{"formula": "LiF(100) slab", "case": "ligand transfer F* + TiBr4 → Br* + TiFBr3, which hands Br to a top Li atom (originally bonded to 5 F), 1.18 nm² cell", "xc": "ωB97M-V//r²SCAN+rVV10", "remark": "r2SCAN+rVV10 missed its lab check on barriers; a lower path may exist; the products lie above the transition state; the saddle covers only part of the step", "activation barrier relative to the initial state [eV]": 0.13, "E_TS relative to the separated reactants [eV]": -0.31, "overall activation energy with desorption included, taken as the largest climb from any state to a later one [eV]": 0.54}
{"formula": "monoclinic gallium oxide", "case": "Ni(Ga) defect, octahedral Ga site, charge +1, no free-carrier scattering, 1e20 defects/cm³", "xc": "r²SCAN + T-matrix and Boltzmann transport", "remark": "this method missed its lab check on dopants that give free carriers; the defect's scattering is probably a little low; the change in the bonds probably reaches beyond the atoms calculated; the longest shear waves are probably too slow", "mean defect-induced phonon scattering rate at 1 THz [ns⁻¹]": 0.13}
{"formula": "Ge(100)-(2×1), with one SH and one H on each dimer, and every SH on the same side of the row", "case": "band of the bend of SH bonded to Ge (the lower in wavenumber of 2 such; one mode per cell) at the reacting site before the step S-H* + SiMe3(NMe2) → S-SiMe3* + HNMe2, 1.3 nm² cell", "xc": "r²SCAN+rVV10", "remark": "not checked against measurements", "IR band intensity per simulation cell (electric field along the surface normal) [km/mol]": 0.0}
{"formula": "HCl-covered Cu₂O(111) (9.7 HCl/nm², initially bare)", "case": "1.24 nm² cell", "xc": "r²SCAN+rVV10", "remark": "a rebuilt layer, which a real surface needn't reach", "mean QTAIM (Bader) atomic charge of added Cl bonded to 2 Cu [e]": -0.57, "d(Cl-Cu), mean for added Cl bonded to 2 Cu [Å]": 2.201}
{"formula": "CdTe (F-43m) at a substitutional Sb doping level of 4.5×10²⁰ cm⁻³ (Te-site dopant fraction x = 3.12%)", "case": "periodic array of neutral dopants, at the undoped r2SCAN+rVV10 lattice, no spin-orbit coupling", "xc": "HSE06 on r²SCAN geometries", "remark": "not checked against measurements", "Fermi level position below the valence band maximum [eV]": 0.100, "conduction band minimum relative to the Fermi level [eV]": 1.532}
{"formula": "gaseous ZnBr2", "case": "name: zinc dibromide", "xc": "G0W0@ωB97X-D3(BJ)//ωB97X-D3(BJ)", "remark": "not checked against measurements", "negative of the energy of occupied level 8 relative to vacuum, counted from the highest, degenerate levels grouped [eV]": 24.4}
{"formula": "solid La(C5HMe4)3 (C5HMe4 has SMILES Cc1c(C)c(C)[cH-]c1C)", "case": "molecular crystal, space group R-3, 2 formula units per primitive cell, hypothetical packing copied from the Ce analogue", "xc": "r²SCAN-D4//rev-vdW-DF2", "remark": "the same calculation in rev-vdW-DF2 missed its lab check on differences between like compounds", "static sublimation energy without vibrational contributions [kJ/mol]": 135.1, "ΔH_subl at T = 298 K [kJ/mol]": 131.2, "DFT-D4 dispersion term in the electronic sublimation energy [kJ/mol]": 91.5}
{"formula": "hexagonal wurtzite AlN(0001) slab between the Ti-terminated (111) surfaces of two TiN electrodes shorted together", "case": "8 cation planes thick, rock-salt TiN strained to fit the film, abrupt single-domain model, with 1/3 N removed for each outermost cation at its top interface, polarized toward the top interface", "xc": "spin-polarized r²SCAN+rVV10 on geometries relaxed without spin", "remark": "not checked against measurements; includes any change in the interface's reconstruction", "energy change from the stoichiometric interface (relative to N2 at 0 K, uncorrected) [eV per N removed]": 4.29}
{"formula": "amorphous indium gallium zinc oxide with an atomic ratio of In:Ga:Zn = 1:4:1", "case": "O atom (bonded to 3 Ga; 2.34 Å from the defect) at interstitial H (charge -1; as a hydroxyl; nearest metals Ga at 2.4 Å, Zn at 2.4 Å, Ga at 2.5 Å, Ga at 2.5 Å and In at 2.8 Å)", "xc": "r2SCAN", "remark": "not checked against measurements; a learned potential made the glass; metals trap two of the electrons, and in HSE06 such forms are almost never as stable as charge +1; without the cell's charged background, about 0.2 eV higher per unit of positive charge; with the core hole its sign may differ", "initial-state contribution to the O 1s binding energy shift from the average over O atoms in the defect-free film [eV]": -0.03, "initial-state chemical shift of the O 1s XPS binding energy from the same atom's defect-free value [eV]": -0.32}
{"formula": "reaction Rh(C2H4)2(Cp)* → Rh(C2H4)(Cp)* + C2H4* on Rh(100)", "xc": "harmonic transition-state theory on rev-vdW-DF2", "remark": "this method missed its lab check on barriers; a bond is so stretched that an adsorbate may be little more than its pieces; a pose with a barely broken bond is lower; an earlier saddle may be higher", "log10 of the backward rate constant in site⁻¹ s⁻¹ at 300 °C and unit coverages": 3.7}
{"formula": "Ge-H bond cleavage of cluster GeH(SiH₃)₂-H (SiGe model) by HF(aq) with H₃O⁺(aq)", "case": "3 further explicit waters, etchant at 1 mol/L, its parts already together, direct path with no adduct", "xc": "ωB97M-V/C-PCM//B3LYP-D4", "remark": "this method missed its lab check; ωB97M-V's barriers for Ge and SiGe are far above those from measured etch rates", "ΔG‡ at 25 °C (maximum rise in G from the reactants or any prior minimum) [kJ/mol]": 143.9, "log10(k_Eyring/s⁻¹) per bond at 25 °C with 1 mol/L pre-associated etchant": -12.4}
{"formula": "diamond cubic silicon", "sg": "Fd3̄m", "case": "Zn(Si)–Siᵢ pair, net spin 0 μB at charge +2 and 1 μB at charge +1", "xc": "DD-r²SCAN", "remark": "it has rearranged away from the named sites; such values missed their lab check", "ΔE_rel at q = +2, initial geometry q = +1 [eV]": 0.01, "Huang-Rhys parameter for charge state +2, from the relaxed geometry of charge state +1": 0.33, "effective phonon energy ħΩ in charge state +2, along the +2/+1 configuration coordinate [meV]": 34, "ΔE_rel at q = +1, initial geometry q = +2 [eV]": 0.01, "Huang-Rhys parameter for charge state +1, from the relaxed geometry of charge state +2": 0.32, "effective phonon energy ħΩ in charge state +1, along the +2/+1 configuration coordinate [meV]": 34}
{"formula": "dititanium nitride (Ti₂N)", "sg": "P4₂/mnm", "case": "bound Ar–vacancy pair, with the vacancy on the N site,, Ar next to 6 Ti, including the vacancy's formation, Ar taken from Ar gas, removed N referred to the pure element", "xc": "RPBE on rescaled r²SCAN geometries", "remark": "not checked against measurements", "solution energy E_sol excluding zero-point energy [eV]": 11.19, "heat of solution with the ZPE correction calculated in r2SCAN [eV]": 11.25}
{"formula": "MeNH2 adsorbed on bare monoclinic HfO2(-111)", "case": "coverage 0.76 per nm², intact", "xc": "r²SCAN+rVV10", "adsorption energy, defined as E(adsorbate/surface) − E(surface) − E(free adsorbate) [eV]": -1.61}
{"formula": "fluorinated (1̄11) surface of monoclinic HfO₂ with 18.3 F atoms per nm²", "case": "reaction Hf(PEt3)2* + 4 F* → Hf vacancy + HfF4(PEt3)2(g) at a top Hf atom (originally bonded to 6 F; already out on the surface, 6.3 Å from its lattice site), in a rebuilt form of the surface, 1.31 nm² cell", "xc": "HSE06-D3(BJ)//r²SCAN+rVV10", "remark": "not checked against measurements; crowded by its periodic images; the surface has many rebuilt forms, and lower ones may exist; the surface is metastable, as it has a lower form", "etch product desorption energy [eV]": 4.35}
{"formula": "amorphous oxide of Ga and Zn in the atomic ratio 2:1", "case": "O atom (bonded to 1 Ga and 2 Zn; 2.79 Å from the defect) at interstitial H (charge -1; as a hydroxyl; nearest metals Zn at 2.3 Å, Ga at 2.5 Å, Ga at 3.1 Å, Zn at 3.4 Å and Ga at 3.4 Å)", "xc": "r2SCAN", "remark": "such values missed their lab check; a learned potential made the glass; metals trap two of the electrons", "nuclear quadrupole coupling constant C_Q of ¹⁷O [MHz]": 5.97, "asymmetry parameter η of the electric field gradient tensor": 0.65}
{"formula": "3C-silicon carbide", "case": "Ag(Si) defect, 3C polytype, charge +1, spin 1, about C3v symmetry, nucleus: C with 4 Si at 1.89 Å, 2.92 Å from the atom with the most spin, mean of 3 alike", "xc": "DD-PBE0 on HSE06 geometries", "¹³C Fermi contact term a [MHz]": 4.10, "b(¹³C) (where A∥ = a + 2b) [MHz]": 1.68, "integrated spin magnetization in the atom's Voronoi volume [electrons]": 0.029}
{"formula": "sinoite (disilicon dinitride oxide)", "case": "Ni(Si) defect, charge +1, spin 5/2, about C1 symmetry", "xc": "r²SCAN on HSE06 geometries", "total nitrogen spin population [electrons]": 2.55, "total nickel spin population [electrons]": 1.95, "total oxygen spin population [electrons]": 0.46, "total silicon spin population [electrons]": 0.05}
{"formula": "MoP(PF3) adsorbed on Mo/N-terminated β-Mo2N(001)", "xc": "RPBE//rev-vdW-DF2", "remark": "the same calculation in rev-vdW-DF2 missed its lab check", "formation energy referenced to solid Mo and gas-phase HF, PH₃ and H₂ [eV]": -2.02}
{"formula": "Zn_Hf defect near the interface between amorphous HfO₂ and the amorphous In₃GaZn₂O₈ beneath it", "case": "5.4 Å into the amorphous HfO2 from interface 1, at a site bonded to 6 O", "xc": "TASK", "remark": "one site in one model; involves a charge at which the stack's own anions bond to each other; the same calculation in HSE06 missed its lab check", "ε(0/-2) − E_VBM, a-In₃GaZn₂O₈ [eV]": 0.23}
{"formula": "Ru(EtCp)2 adsorbed on GaN(0001), with NH2 on three in four of the top Ga atoms and NH3 on the rest", "case": "coverage 0.95 per nm², intact", "xc": "r²SCAN+rVV10", "remark": "the slab has an unscreened polarization field", "minimum nonbonded H(ads)···N(surf) distance [Å]": 2.48}
{"formula": "bare monoclinic ZrO2(-111)", "case": "band of the Mo-O stretch of O bonded to Mo and Zr (the higher in wavenumber of 2 such; one mode per cell) at the reacting site after the step MoO2Cl2 → MoO2Cl* + Cl*, 1.3 nm² cell", "xc": "PBEsol", "remark": "not checked against measurements; the product may have lower forms; rough, from few k-points", "per-cell infrared absorption intensity summed over x and y in the surface plane [km/mol]": 300}
{"formula": "gaseous ClF3", "case": "name: chlorine trifluoride", "xc": "G0W0@ωB97X-D3(BJ)//ωB97X-D3(BJ)", "negative of the energy of occupied level 7 relative to vacuum, counted from the highest, degenerate levels grouped [eV]": 19.3}
{"formula": "gaseous Si2F6", "case": "name: hexafluorodisilane", "xc": "G0W0@ωB97X-D3(BJ)//ωB97X-D3(BJ)", "negative of the energy of occupied level 1 relative to vacuum, counted from the highest, degenerate levels grouped [eV]": 13.3, "negative of the energy of occupied level 2 relative to vacuum, counted from the highest, degenerate levels grouped [eV]": 16.2, "negative of the energy of occupied level 3 relative to vacuum, counted from the highest, degenerate levels grouped [eV]": 16.7, "negative of the energy of occupied level 4 relative to vacuum, counted from the highest, degenerate levels grouped [eV]": 17.5, "negative of the energy of occupied level 5 relative to vacuum, counted from the highest, degenerate levels grouped [eV]": 18.7, "negative of the energy of occupied level 6 relative to vacuum, counted from the highest, degenerate levels grouped [eV]": 18.9}